DFT results

With DFT (r2SCAN), we obtain for Na3In3SnS8 (R-3m) a S 3p orbital occupancy per atom of 4.8 and an occupied S 3p band center relative to the valence band maximum of -1.68 eV.